DFT results

C1 Si6 Sn1 (P-42m), +2.25% strain applied along the [001] axis by GGA-PBE -> lattice parameter a 5.347 Å, c 5.374 Å, crystallographic density D_x 3.234 g/cm^3, average nearest-neighbor distance ⟨d_NN⟩ 2.184 Å, minimum distance from C to its nearest neighbors 2.037 Å, longest C–neighbour distance in the first coordination sphere 2.037 Å
BST 50/50 (BaSrTi2O6) (Imm2), (010) biaxial strain, ε = +1.2% by GGA-PBE -> lattice parameter a 5.762 Å, unit cell dimension b 7.862 Å, c 5.801 Å, crystallographic density D_x 5.266 g/cm^3, average nearest-neighbor distance ⟨d_NN⟩ 2.051 Å, minimum distance from Ba to its nearest neighbors 2.774 Å
half-Heusler TiCoAs, 5 GPa by GGA-PBEsol -> lattice parameter a 5.490 Å, crystallographic density D_x 7.294 g/cm^3, average nearest-neighbor distance ⟨d_NN⟩ 2.377 Å, minimum distance from Co to its nearest neighbors 2.377 Å, longest Co–neighbour distance in the first coordination sphere 2.377 Å, volume change -2.561 %
Ag2 O4 Pb1 Pd1 (I-4m2), 1.5 GPa by GGA-PBEsol -> lattice parameter a 4.540 Å, c 10.23 Å, crystallographic density D_x 9.343 g/cm^3, average nearest-neighbor distance ⟨d_NN⟩ 2.186 Å, minimum distance from Pd to its nearest neighbors 1.998 Å, longest Pd–neighbour distance in the first coordination sphere 1.998 Å
Sr4MnSn3O12 (P4/mmm) by PBE+U -> lattice parameter a 4.074 Å, c 16.20 Å
Al3 As1 In1 N3 (P3m1), (0001) biaxial strain, ε = +2% by GGA-PBEsol -> lattice parameter a 3.447 Å, c 11.34 Å, crystallographic density D_x 4.450 g/cm^3, average nearest-neighbor distance ⟨d_NN⟩ 2.008 Å, minimum distance from In to its nearest neighbors 2.137 Å, longest In–neighbour distance in the first coordination sphere 2.221 Å
Ni1 Ru3 Si8 (Cmmm) by GGA-PBEsol (remark: doubtful) -> lattice parameter a 7.935 Å, unit cell dimension b 11.31 Å, c 3.836 Å
Cd3 Mg4 S4 Se3 (R3m), (11-20) biaxial strain, ε = +1.2% by GGA-PBEsol -> lattice parameter a 4.161 Å, c 71.62 Å, crystallographic density D_x 3.753 g/cm^3, average nearest-neighbor distance ⟨d_NN⟩ 2.506 Å, minimum distance from Se to its nearest neighbors 2.553 Å, longest Se–neighbour distance in the first coordination sphere 2.648 Å